Calculated properties

| crystal | space group | system | theory | remark | result |
|---|---|---|---|---|---|
| Al3NPAs | #44 | - | r2SCAN | - | minimum optical phonon frequency ω_min at the Γ point (imaginary modes negative) 112.7 1/cm; average lattice thermal conductivity at 300 K 25.07 W/(m K); κ_l,avg (300 K, no isotope scattering) 25.07 W/(m K) |
| BiInS3 | Cmc21 | - | r²SCAN+D3(BJ) | - | minimum optical phonon frequency ω_min at the Γ point (imaginary modes negative) 24.62 1/cm |
| ZrS2 | #166 | - | optB88-vdW | - | minimum optical phonon frequency ω_min at the Γ point (imaginary modes negative) 141.5 1/cm |
| Pb3SnSe3Te | #160 | -3% isotropic strain within the (0001) plane | LDA | doubtful: differences from other cells or methods may come from unequal k-meshes, smearings or other settings | minimum optical phonon frequency ω_min at the Γ point (imaginary modes negative) 20.55 1/cm |
| Rb2InBi | #63 | - | r2SCAN | - | minimum optical phonon frequency ω_min at the Γ point (imaginary modes negative) -56.68 1/cm |
| TiRhZn | #15 | - | PBEsol | - | minimum optical phonon frequency ω_min at the Γ point (imaginary modes negative) 103.0 1/cm |
| TiIr2 | #65 | - | PET-OMat-S (machine-learned potential) | - | minimum optical phonon frequency ω_min at the Γ point (imaginary modes negative) 77.65 1/cm |
| Rb2NaAgTiS4 | #21 | - | MACE-MPA-0+D3(BJ) (machine-learned potential) | - | minimum optical phonon frequency ω_min at the Γ point (imaginary modes negative) 12.78 1/cm |
| Ba3HfZr2O9 | #164 | strained +3.38% in shear between [0001] and [11-20] | PBEsol | - | minimum optical phonon frequency ω_min at the Γ point (imaginary modes negative) 68.48 1/cm |
| Pt3Au2 | #164 | - | HSE06 | - | minimum optical phonon frequency ω_min at the Γ point (imaginary modes negative) 21.41 1/cm |
| Ti3Pt3Pb2Si | #156 | - | PBEsol | - | minimum optical phonon frequency ω_min at the Γ point (imaginary modes negative) 53.51 1/cm |
| Ca3Zn2P4 | #12 | - | SevenNet-0 (machine-learned potential) | - | minimum optical phonon frequency ω_min at the Γ point (imaginary modes negative) 89.79 1/cm |